Calculated properties

Within transition-state theory on HSE06-D3(BJ)//r2SCAN+rVV10 with a ωB97M-V cluster correction, the etch step (*O)Si(OH)3 + H2O(g) + H2O(g) → *OH + H2O(g) + Si(OH)4(g) (H2O breaking the last Si-O back bond, with a second H2O as the proton's relay; once the site has reacted with 2 H2O) on amorphous SiO2 surface bearing 4.1 OH per square nanometer (Si site, reactant r(Si-O) = 1.62, 1.63, 1.63, 1.63 Å, rupture of the 1.63 Å bond, A_cell = 1.45 nm²) (remark: r2SCAN+rVV10 missed its lab check on barriers; one patch of a glass that a learned potential made; one site of one small amorphous model; the products lie above the transition state; the saddle may be that of another motion; the surface is metastable, as it has a lower form) is found to have a log10 of the rate constant in s⁻¹ for passage from the adsorbed state through the TS at 25 °C of -18.3, a log10 of the rate constant in s⁻¹ for passage from the adsorbed state through the TS at 250 °C of -5.6 and a log10 of the rate constant in s⁻¹ for passage from the adsorbed state through the TS at 600 °C of 1.1.
The reaction Ge-H* + GaMe3 → Ge-GaMe2* + CH4 (ligand exchange on a hydrogen-ended surface) on Ge(100)-(2×1), with one H on each dimer atom (1.28 nm² cell) was studied in transition-state theory on rev-vdW-DF2//r2SCAN+rVV10 (remark: not checked against measurements), where its common logarithm of the rate constant in s⁻¹ for the adsorbed reactant to cross the barrier at 300 °C equals 5.5 and its common logarithm of the rate constant in s⁻¹ for the adsorbed reactant to cross the barrier at 400 °C equals 6.5.